First-principles data

TaAu₅ (space group P4/mmm, tetragonal) by OFR2 -> theoretical bandgap 0.0 eV
ε-Ti₂N by PBEsol -> incompressibility 220 GPa
Hg₃CdS₂Se₂ (space group R3̄m, rhombohedral) by r2SCAN-L -> average DOS within approximately ±0.2 eV of the Fermi level 0.443 states/eV per atom
InTe₂ (space group P3̄m1, trigonal) by PBEsol -> a-axis length 4.328 Å, unit-cell parameter c 5.431 Å, density 6.974 g/cm^3, nearest-neighbor distance averaged over all atoms 2.987 Å
BaCa₅ZrO₈ (space group Immm, orthorhombic) by r2SCAN0 -> theoretical bandgap 6.1 eV
C₈H₆BrN₃O₂ (space group P1̄, triclinic) by PET-MAD-S 1.6+D3(BJ) (machine-learned potential) (remark: without LO-TO splitting) -> highest optical phonon frequency at Γ 3189 cm-1
In₃GaSe₃S (space group R3m, rhombohedral) by r2SCAN+D3(BJ) -> a-axis length 3.914 Å, unit-cell parameter c 49.68 Å, density 5.164 g/cm^3, nearest-neighbor distance averaged over all atoms 2.569 Å, minimum distance from Se to its nearest neighbors 2.510 Å, maximum first-shell Se–neighbour separation r_max 2.620 Å
Al₇N₃Sb₂As₂ (space group P1, triclinic) by HSE06 -> theoretical min. direct gap 1.492 eV, median optical excitation energy 4.646 eV
ordered Sn₀.₁₂₅Ge₀.₈₇₅ (space group P4̄m2, tetragonal) by PBEsol -> incompressibility 63 GPa
SnGeS3, sheet, +2% biaxial strain in its plane by r²SCAN -> energy relative to the unstrained structure 2.544 meV per atom, mean in-plane stress (σxx + σyy)/2 (negative in compression) 0.638 N/m
Pt₄PdCo₇ (space group P1̄, triclinic) by PBEsol -> net spin moment 1.2 μB per atom
TiSHCl (space group R3m, rhombohedral), (0001) biaxial strain, ε = -0.8% by r2SCAN+D3(BJ) -> conduction-band effective mass 1.53 m₀